HISS predicts that Au_Si in α-quartz SiO₂ (total magnetic moment 1 μB for q = -2 and 0 μB for q = -3, metastable configuration at q = -2) (remark: an unsure charge correction; one vibration describes it poorly; such values missed their lab check) has a Huang-Rhys parameter for charge state -2, from the relaxed geometry of charge state -3 of 65, an effective vibrational energy ħΩ of the charge -2 state along the -2/-3 configuration coordinate of 19 meV, a Huang-Rhys parameter for charge state -3, from the relaxed geometry of charge state -2 of 75, an effective vibrational energy ħΩ of the charge -3 state along the -2/-3 configuration coordinate of 18 meV and a free-to-bound emission linewidth at 0 K (hole capture in charge state -3) of 0.53 eV.